Computed values

We ran PBEsol on In4AlSb2P3 in Cm, no. 8 and found that its longitudinal sound velocity vl (polycrystalline) is 4.401 km/s, its transverse sound velocity vt of the polycrystalline aggregate is 2.402 km/s and its Debye temperature (elastic) is 263.9 K.
We ran MS-B86bl on Ti2HfN3 in Immm, no. 71 and found that its V/N is 10.3 Å^3/atom.
When triclinic Mg2V2O7 (+1.6% uniaxial strain along [100]) is calculated with HSE06, the theoretical energy gap is 4.29 eV.
When BaSr3Sn2S8 in C2, no. 5 is calculated with MACE-MPA-0 (machine-learned potential), the arithmetic mean of the Voigt and Reuss shear moduli is 15.74 GPa, the Hill Young's modulus EH is 40.24 GPa, the max. Γ phonon freq. (computed cell) is 340.7 cm⁻¹, the energy of mixing ΔE_mix (reference states: Sr2SnS4 and Ba2SnS4, both in space group Ama2) is 0.417 meV per atom, the polycrystalline Poisson's ratio ν (Hill average) is 0.279 and the longitudinal sound velocity vl (polycrystalline) is 3.748 km/s.